single gas-phase pair of neutral Sn and Pt atoms, lowest state found, E(AB) − E(A) − E(B) by scalar-relativistic r2SCAN (remark: not checked against measurements) → interatomic potential at 0.9 Å 492.5 eV, interatomic potential at 1 Å 311.8 eV
beta-silicon nitride, P_Si-V_N, charge -1, spin 1/2, on the N site with 3 Si at a mean 1.74 Å, about C1 symmetry, nucleus: Si with 3 N at 1.78 to 1.83 Å, 2.82 Å from the atom with the most spin by hybrid DFT (HSE06) (remark: this charge is never the stable one; the isotropic part lacks core polarization) → ²⁹Si principal hyperfine coupling constant (smallest in magnitude) -382 MHz, ²⁹Si principal hyperfine coupling constant (intermediate in magnitude) -382 MHz, ²⁹Si principal hyperfine coupling constant of largest magnitude -442 MHz
substrate-free HfO2 film with a thickness of 6 cation layers, cut parallel to the (010) plane of the polar Pca21 crystal, polar axis along c, 3 H2O adsorbed on each surface per 26 Å² cell by r2SCAN+rVV10 (remark: not checked against measurements; some molecules are loosely bound and turn easily; sensitive to the arrangement of H) → average Bader charge per cation in cation layer 1 from the higher-E_vac surface 2.66 e, average Bader charge per cation in cation layer 2 from the higher-E_vac surface 2.66 e, average Bader charge per cation in cation layer 3 from the higher-E_vac surface 2.66 e, average Bader charge per cation in cation layer 4 from the higher-E_vac surface 2.66 e, average Bader charge per cation in cation layer 5 from the higher-E_vac surface 2.66 e, average Bader charge per cation in cation layer 6 from the higher-E_vac surface 2.66 e
TaC (space group Fm-3m), randomly placed Si atoms on Ta sites, 5.8 per 100 lattice sites, or 12% of the Ta sites, atoms at rest, averaged over directions by r2SCAN + Kubo-Greenwood on PBEsol geometries (remark: not checked against measurements) → residual resistivity ρ0 53.7 μΩ cm, specific residual resistivity of the defects ρ0/c 9.3 μΩ cm per % of sites